When the reaction [C4H9O3P]H* + Ru(EtCp)2 → [C4H9O3P]Ru(EtCp)* + EtCpH (Ru(EtCp)2 = bis(ethylcyclopentadienyl)ruthenium) at a full inhibitor layer of butylphosphonic acid (bound by BuPO3H2 + OH* → PC4H10O3* + H2O; 4.7 per nm²), less one molecule per cell, on non-crystalline Ta₂O₅ with 4.7 surface OH groups per square nanometer (cell footprint 1.27 nm²) is calculated with HSE06-D3(BJ)//r2SCAN+rVV10 (remark: not checked against measurements; one patch of a glass that a learned potential made; the reference layer relaxed to a lower form; the separated products may be too high; the slab has a lower form), the reaction energy (from the separated reactants to the separated products) is 1.86 eV.
When scission of surface-bound CCHCC into surface-bound CHC and C2 on W(110) is calculated with r2SCAN+rVV10//rev-vdW-DF2 (remark: not checked against measurements), the reaction energy (each species adsorbed separately) is -1.62 eV.
When the reaction Mo(C6H6)2 → Mo(C6H6)* + C6H6 at a full inhibitor layer of acetic acid (bound by AcOH + NH2* → C2H3O2* + NH3; 4.3 per nm²), less one molecule per cell, on a-Si₃N₄ with 4.3 NH₂/nm² and 4.3 NH/nm² (cell footprint 1.16 nm²) is calculated with optB88-vdW//r2SCAN+rVV10 (remark: not checked against measurements; a structure isn't fully relaxed; its edge-sharing tetrahedra may be unusually reactive; one patch of a glass that a learned potential made; the slab has a lower form), the reaction energy (from the separated reactants to the adsorbed products) is 0.29 eV and the reaction energy (from the separated reactants to the separated products) is 0.88 eV.
When scission of surface-bound CHNC into surface-bound CH and CN on Ru(101̄1) is calculated with rev-vdW-DF2 (remark: not checked against measurements), the reaction energy (each species adsorbed separately) is -1.52 eV.